First-principles data

Li4Mg2Cd2Bi3Sb (Fmm2, #42) by PET-MAD-S 1.6 (machine-learned potential) => transverse speed of sound in a polycrystal 2.047 km/s, elastic Debye temperature 228.3 K
RbSnInF6 (P1) by DFT-r2SCAN (remark: doubtful) => transverse speed of sound in a polycrystal 1.570 km/s, elastic Debye temperature 200.6 K
Ga2BNP2 (Cm, #8) by DFT-PBEsol => transverse speed of sound in a polycrystal 4.394 km/s, elastic Debye temperature 600.9 K
Ir6SiGe (I-42m, #121) by PET-MAD-S 1.6 (machine-learned potential) => transverse speed of sound in a polycrystal 2.163 km/s, elastic Debye temperature 300.7 K
Al4Se5S (P1, #1) by PBE0 => transverse speed of sound in a polycrystal 2.526 km/s, elastic Debye temperature 285.3 K
LiCu2VSe3S (Cm) by PET-OMat-S (machine-learned potential) => transverse speed of sound in a polycrystal 1.657 km/s, elastic Debye temperature 192.3 K
Pd9AlSn2 (P-3m1) by PET-OMAD-S (machine-learned potential) => transverse speed of sound in a polycrystal 2.338 km/s, elastic Debye temperature 315.3 K
CoPd7 (I4/mmm, #139) by DFT-PBEsol => transverse speed of sound in a polycrystal 2.483 km/s, elastic Debye temperature 343.1 K